{"formula": "NiAs-type ScTe", "sg": "P63/mmc", "case": "V substituting for Sc, 1 in 24", "xc": "PBEsol+DMFT", "largest lasting moment of a d shell in the paramagnet [μB]": 3.582, "largest instantaneous moment of a d shell [μB]": 3.714}
{"formula": "Nb-Fe-Pd compound NbFe4Pd", "sg": "#216", "xc": "PBEsol+DMFT", "largest lasting moment of a d shell in the paramagnet [μB]": 1.414, "largest instantaneous moment of a d shell [μB]": 2.209}
{"formula": "Zr-Ta-Rh compound Zr2TaRh", "sg": "#123", "case": "Zr_Ta (q = 0), 32-site supercell", "xc": "PBEsol+DMFT", "largest lasting moment of a d shell in the paramagnet [μB]": 0.055, "largest instantaneous moment of a d shell [μB]": 1.219}
{"formula": "BaPbTaNbO6", "sg": "I4/mmm", "xc": "PBEsol+DMFT", "largest lasting moment of a d shell in the paramagnet [μB]": 0.384, "largest instantaneous moment of a d shell [μB]": 1.572, "mass enhancement of the quasiparticles": 1.278}
{"formula": "lanthanum zinc rhodium oxide La2ZnRhO6", "sg": "#14", "case": "(010) surface plane, 11.3 Å thick layer", "xc": "PBEsol+DMFT", "largest lasting moment of a d shell in the paramagnet [μB]": 0.783, "largest instantaneous moment of a d shell [μB]": 1.403}
{"formula": "TiIrCoSi", "sg": "F-43m", "case": "Mg substituting for Ti, 25% Mg", "xc": "PBEsol+DMFT", "remark": "not the ground state", "largest lasting moment of a d shell in the paramagnet [μB]": 0.972, "largest instantaneous moment of a d shell [μB]": 1.551}
{"formula": "vanadium chromium iridium silicide VCrIrSi", "sg": "#216", "case": "In_Si, 25% In doping", "xc": "PBEsol+DMFT", "largest lasting moment of a d shell in the paramagnet [μB]": 0.340, "largest instantaneous moment of a d shell [μB]": 1.931}
{"formula": "Ni-Al compound NiAl6", "sg": "#148", "case": "(0001) surface plane, 11.2 Å thick layer", "xc": "PBEsol+DMFT", "largest lasting moment of a d shell in the paramagnet [μB]": 0.037, "largest instantaneous moment of a d shell [μB]": 0.983, "mass enhancement of the quasiparticles": 1.053}
{"formula": "Ti-Co-Pd-Ga compound TiCoPdGa", "sg": "#216", "xc": "PBEsol+DMFT", "largest lasting moment of a d shell in the paramagnet [μB]": 0.638, "largest instantaneous moment of a d shell [μB]": 1.578}
{"formula": "MnCO3", "sg": "#13", "case": "Ge_C, 1 out of 6", "xc": "PBEsol+DMFT", "remark": "not the ground state", "largest lasting moment of a d shell in the paramagnet [μB]": 4.867, "largest instantaneous moment of a d shell [μB]": 4.880}
{"formula": "zirconium titanium oxide Zr3TiO8", "sg": "#121", "xc": "PBEsol+DMFT", "largest lasting moment of a d shell in the paramagnet [μB]": 0.046, "largest instantaneous moment of a d shell [μB]": 1.182}
{"formula": "CoCuAl", "sg": "P21/m", "xc": "PBEsol+DMFT", "largest lasting moment of a d shell in the paramagnet [μB]": 0.892, "largest instantaneous moment of a d shell [μB]": 1.567, "mass enhancement of the quasiparticles": 2.875}